Calculated properties

| Compound | Symmetry | System | Theory | Electron deformation potential [eV] |
|---|---|---|---|---|
| Cu2CdSiTe2Se2 | C2 | temperature: 600, bands: hse06, carriers: electrons, doping: 19 | strained cells' levels (r2SCAN, without spin-orbit coupling) | 5.9 |